Formula & Space group & Theory & Result & experimental value \\
\hline
BaPbSn & P2/m, no. 10 & r2SCAN+rVV10 & density ρ 7.08 g/cm3; energy above the convex hull of competing phases 7 meV atom⁻¹; energy of cohesion 3.61 eV per atom; DOS at the Fermi level 0.01 per eV per atom & - \\
Ag2Zn3O4 & P3m1 & DFT (r2SCAN) & density ρ 6.68 g/cm3; energy above the convex hull of competing phases 97 meV atom⁻¹; energy of cohesion 3.43 eV per atom; DOS at the Fermi level 0.28 per eV per atom & - \\
Y$_4$MnFe$_2$AlO$_{12}$ & P2$_1$/c, no. 14 & DFT (r2SCAN) & density ρ 5.59 g/cm3; energy above the convex hull of competing phases 19 meV atom⁻¹; energy of cohesion 6.39 eV per atom & - \\
Cu5SeS4 & C2/m & r2SCAN+rVV10 & density ρ 5.10 g/cm3; energy above the convex hull of competing phases 6 meV atom⁻¹; energy of cohesion 3.83 eV per atom; DOS at the Fermi level 0.41 per eV per atom & - \\
Mo(N$_3$)$_3$ & Pm$\bar{3}$m, no. 221 & DFT (r2SCAN) & density ρ 1.39 g/cm3; energy above the convex hull of competing phases 618 meV atom⁻¹; energy of cohesion 4.40 eV per atom & - \\
VCrC & P4/nmm, no. 129 & DFT (r2SCAN) & density ρ 6.16 g/cm3; energy above the convex hull of competing phases 67 meV atom⁻¹; energy of cohesion 5.60 eV per atom; DOS at the Fermi level 0.39 per eV per atom & - \\
Nb3N2 & R-3c & DFT (r2SCAN) & density ρ 8.20 g/cm3; energy of cohesion 6.91 eV per atom; DOS at the Fermi level 0.507 per eV per atom & - \\
Ca$_2$MgS$_3$ & Pnma, no. 62 & DFT (r2SCAN) & density ρ 2.42 g/cm3; energy above the convex hull of competing phases 170 meV atom⁻¹; energy of cohesion 4.48 eV per atom & - \\
Ba$_2$CoCu$_2$N$_2$ & Cmce, no. 64 & DFT-PBEsol & density ρ 6.03 g/cm3; energy above the convex hull of competing phases 124 meV atom⁻¹; DOS at the Fermi level 0.48 per eV per atom & - \\
Fe2Ir3 & R-3m & DFT (r2SCAN) & density ρ 16.92 g/cm3; energy above the convex hull of competing phases 88 meV atom⁻¹; energy of cohesion 6.22 eV per atom; DOS at the Fermi level 0.88 per eV per atom & - \\
Bi$_2$NiS$_5$ & P$\bar{1}$, no. 2 & r2SCAN+rVV10 & density ρ 5.87 g/cm3; energy above the convex hull of competing phases 80 meV atom⁻¹; energy of cohesion 3.55 eV per atom; DOS at the Fermi level 0.08 per eV per atom & - \\
BaYCuO$_3$ & Pnma, no. 62 & DFT (r2SCAN) & density ρ 5.33 g/cm3; energy of cohesion 5.74 eV per atom & - \\
TiVI$_6$ & P4$_2$/m, no. 84 & r2SCAN+U+rVV10 & density ρ 4.83 g/cm3 & - \\
Nb$_4$B & Cmcm, no. 63 & DFT (r2SCAN) & density ρ 8.22 g/cm3; energy above the convex hull of competing phases 43 meV atom⁻¹; energy of cohesion 6.70 eV per atom; DOS at the Fermi level 0.68 per eV per atom & - \\
Cs$_2$Hg(TeO$_3$)$_2$ & C2/m, no. 12 & DFT (r2SCAN) & density ρ 5.77 g/cm3; energy above the convex hull of competing phases 42 meV atom⁻¹; energy of cohesion 3.38 eV per atom & - \\
ZnGa$_2$TiO$_6$ & Cm, no. 8 & DFT (r2SCAN) & density ρ 5.57 g/cm3; energy above the convex hull of competing phases 33 meV atom⁻¹; energy of cohesion 5.26 eV per atom & - \\
Na$_4$CdNiO$_3$ & P4/mmm, no. 123 & DFT (r2SCAN) & density ρ 3.88 g/cm3; energy above the convex hull of competing phases 137 meV atom⁻¹; energy of cohesion 3.15 eV per atom; DOS at the Fermi level 0.20 per eV per atom & - \\
rhombohedral lead zirconate & R3c, no. 161 & DFT (r2SCAN) & density ρ 7.89 g/cm3; energy above the convex hull of competing phases 33 meV atom⁻¹; energy of cohesion 6.12 eV per atom & PbZrO3 (Pbam): density 8.3 g/cm³ \\
Mn$_2$Au$_3$Sb$_3$ & Imm2, no. 44 & r2SCAN+rVV10 & density ρ 9.45 g/cm3; energy above the convex hull of competing phases 46 meV atom⁻¹; energy of cohesion 3.50 eV per atom; DOS at the Fermi level 0.29 per eV per atom & - \\
MgB$_2$C$_6$ & Cmce, no. 64 & DFT (r2SCAN) & density ρ 2.24 g/cm3; energy of cohesion 6.69 eV per atom & - \\
NiS2 & Pnnm & DFT (r2SCAN) & density ρ 4.35 g/cm3; energy above the convex hull of competing phases 8 meV atom⁻¹; energy of cohesion 3.94 eV per atom & NiS2 (Pa-3): density 4455 kg/m³ \\
SrWBS5 & P21/c & DFT (r2SCAN) & density ρ 3.76 g/cm3; energy above the convex hull of competing phases 79 meV atom⁻¹; energy of cohesion 4.90 eV per atom & - \\
KYMo$_3$O$_8$ & R$\bar{3}$m, no. 166 & r2SCAN+rVV10 & density ρ 5.24 g/cm3; energy of cohesion 6.03 eV per atom & - \\
Rh2Si3Bi & P21/m & DFT (r2SCAN) & density ρ 7.65 g/cm3; energy above the convex hull of competing phases 249 meV atom⁻¹; energy of cohesion 4.85 eV per atom; DOS at the Fermi level 0.24 per eV per atom & - \\